PET-OMat-S (machine-learned potential) run on tetragonal MnSnSr2O6 [#123] (remark: not the ground state) finished: incompressibility = 134 GPa
r2SCAN meta-GGA run on InGaAlP3 [P3m1] finished: incompressibility = 81 GPa
MACE-MPA-0 (machine-learned potential) run on rhombohedral ScFeBi2O6 [#146] finished: incompressibility = 107 GPa
SevenNet-0 (machine-learned potential) run on Li3SbO4 [I4/mmm] finished: incompressibility = 77 GPa